Computed values

formula, space group, case, functional, result
B8N6PAs, Pmm2, at 4.5 GPa, GFN1-xTB (tight binding), computed band gap E_g 0.0 eV
InGaAs2, P3m1, -, PET-MAD-S 1.6 (machine-learned potential), V/N 26 A^3/atom